Computed values

Al substituting for Ge in Ni2GeO4 (space group I41/amd) (1 in 4) was studied in DFT (PBEsol), where its net spin moment of the cell equals 15 μB and its largest spin moment on one atom equals 1.499 μB.

Within PBE+D3(BJ), the Ga<sub>Se</sub><sup>0</sup> defect (site 1 of 2) in γ-gallium monoselenide (space group No. 160) (supercell of 28 atoms) is found to have a mean outward shift of the defect site's first shell of neighbours of 0.112 Å and a largest shift of a host atom of 0.164 Å.

Na<sub>3</sub>HF<sub>2</sub> (space group No. 12) was studied in DFT (PBE), where its volume equals 13.3 Å³ per atom.

A (11-20)-oriented surface of Ba<sub>2</sub>N (dibarium nitride) (space group No. 166) (film thickness 5.9 Å) was studied in DFT (PBEsol), where its density of states within about 0.2 eV of the Fermi level equals 0.587 states/eV per atom.

Within DFT (PBEsol), a (100)-oriented surface of B<sub>3</sub>Sb<sub>2</sub>As (space group No. 44) (film thickness 7.2 Å) is found to have an ionization potential of 4.96 eV.

Within r2SCAN meta-GGA, La substituting for Ba in Ba (space group Im-3m) (1 in 32) is found to have a density of states within about 0.4 eV of the Fermi level of 1.305 states/eV per atom.

A (110)-oriented surface of chalcopyrite CuBS<sub>2</sub> (film thickness 3.5 Å) was studied in DFT (PBE), where its ionization potential equals 5.83 eV.

ordered Ba<sub>0.75</sub>Sr<sub>0.25</sub>S (space group No. 221) was studied in DFT (PBE), where its highest zone-centre vibration of the computed cell equals 187.4 cm⁻¹ and its energy of mixing from SrS and BaS in the Fm-3m structure equals 24.73 meV/atom.